First-principles data

According to r2SCAN+rVV10, CrP2S6 (#146) has a logarithmic volume derivative of the magnetic moment of 0.12 and a bulk modulus (K) of 21.5 GPa.
According to DFT (r2SCAN), Ba3AgTa2O9 (C2/m) has a me* of 2.10 mₑ.
According to r2SCAN+U, Tl2AgPu3O12 (#166) has a nearest-neighbour Pu–O distance of 1.80 Å, a nearest-neighbour Tl–O distance of 2.71 Å and a nearest-neighbour Ag–O distance of 2.82 Å.
According to DFT (r2SCAN), MgAg12Al3 (#123) has a CIELAB lightness of 90, a CIELAB a* of -4, a colour coordinate b* of 16 and a chroma C* of 17.
According to DFT (r2SCAN), Pd7GaTe2 (#139) has a bare Drude plasma energy of 3.30 eV, a smallest eigenvalue of the unscreened plasma frequency tensor of 3.09 eV, a plasmonic quality factor −ε1/ε2 at 633 nm of 0.58, a solar absorptance of an opaque sample of 38 %, a T_vis of a 10 nm film of 26 % and a hyperbolic bandwidth of 0.00 eV.
At the r2SCAN+rVV10 level, SrZnBr4 (I41/a) shows a mean atoms-in-molecules (AIM) basin volume for Sr of 19.3 Å^3, a mean atoms-in-molecules (AIM) basin volume for Zn of 12.9 Å^3 and a mean atoms-in-molecules (AIM) basin volume for Br of 36.1 Å^3.
At the hybrid DFT (HSE06) level, AgSbTe (#12) shows a calculated band gap with SOC of 0.00 eV.
According to DFT (r2SCAN), TiTa2Mo6 (#162) has an imaginary dielectric function ε2 (interband only) at 3 eV of 23 and an imaginary dielectric function ε2 (interband only) at 5 eV of 18.